## hexagonal TiSiC2 (P63mc, no. 186)
PBE results
cell parameter a: 3.193 Å
c lattice constant: 10.72 Å
mass density: 3.507 g/cm3
⟨dNN⟩: 1.940 Å
shortest interatomic distance d_min: 1.912 Å

## monoclinic Ge2Si3 (C2/m, no. 12), substitutional boron impurity at the silicon site (B_Si) (site 2 of 3), 5.56% B-doped
PBE results
cell parameter a: 12.98 Å
lattice parameter b: 3.889 Å
c lattice constant: 9.572 Å
⟨d⟩ from the doped site to its 4 NNs: 2.099 Å
relative variation of the volume per atom: -3.103 %

## orthorhombic Pb2HfTiO6 (Pmm2, no. 25), substitutional vanadium impurity at the titanium site, 1-in-4 replacement
PBEsol results
cell parameter a: 4.009 Å
lattice parameter b: 7.912 Å
c lattice constant: 4.225 Å
⟨d⟩ from the doped site to its 5 NNs: 1.912 Å
relative variation of the volume per atom: -0.053 %

## monoclinic CoNiBr4 (P2/m, no. 10)
rev-vdW-DF2 results
cell parameter a: 6.045 Å
lattice parameter b: 3.612 Å
c lattice constant: 6.374 Å
mass density: 5.218 g/cm3
⟨dNN⟩: 2.537 Å
conventional unit-cell parameter β: 90.25 deg

## tetragonal In2SbAs (P-4m2, no. 115), substitutional zinc impurity at the indium site (Zn_In), 12.5% Zn-doped
r²SCAN results
cell parameter a: 4.424 Å
c lattice constant: 6.286 Å
⟨d⟩ from the doped site to its 4 NNs: 2.580 Å
relative variation of the volume per atom: -3.300 %

## hexagonal TaWS4 (P-6m2, no. 187)
r2SCAN+D3(BJ) results
cell parameter a: 3.245 Å
c lattice constant: 12.30 Å

## monoclinic Sc3InN4 (C2/m, no. 12)
PBE results
cell parameter a: 10.66 Å
lattice parameter b: 3.234 Å
c lattice constant: 5.583 Å
mass density: 5.352 g/cm3
⟨dNN⟩: 2.239 Å
conventional unit-cell parameter β: 99.74 deg

## monoclinic HfSn3O8 (P2/m, no. 10)
PBE results
cell parameter a: 4.846 Å
lattice parameter b: 3.233 Å
c lattice constant: 9.689 Å

## trigonal ZrTi2N3 (P-3m1, no. 164), substitutional iron impurity at the titanium site (Fe_Ti), 1-in-8 replacement
PBE results
cell parameter a: 3.102 Å
c lattice constant: 7.536 Å
⟨d⟩ from the doped site to its 6 NNs: 2.204 Å
relative variation of the volume per atom: 0.127 %

## CuPt-ordered Ga2AsSb (R3m)
PBEsol results
cell parameter a: 4.167 Å
c lattice constant: 20.44 Å
mass density: 5.447 g/cm3
⟨dNN⟩: 2.503 Å
shortest interatomic distance d_min: 2.450 Å

## rhombohedral Ga2TeSe (R3m, no. 160)
PBE+D3(BJ) results
cell parameter a: 3.937 Å
c lattice constant: 24.27 Å
mass density: 5.289 g/cm3
⟨dNN⟩: 2.513 Å
mean interlayer d-spacing: 8.092 Å

## A15 Nb3Ge (Pm-3n, no. 223)
r²SCAN results
cell parameter a: 5.145 Å
observed: a = 5.166 Å (β-W)